Simulation summary

At the DFT (LDA) level, MoN (molybdenum mononitride) [P6_3/mmc] (+0.8% biaxial strain in the (10-10) plane) shows an average DOS within approximately ±0.2 eV of the Fermi level of 0.411 states/eV per atom.

At the AM05 level, AlCu [Pm-3m] (at 2 GPa) shows an average DOS within approximately ±0.2 eV of the Fermi level of 0.306 states/eV per atom.

At the optB88-vdW level, CuBiSeCl2 [Cmcm] shows an average electron effective mass of 0.35 m_e.

According to vdW-DF-cx, ReMoO6 [P4/nmm] has an average DOS within approximately ±0.4 eV of the Fermi level of 0.174 states/eV per atom.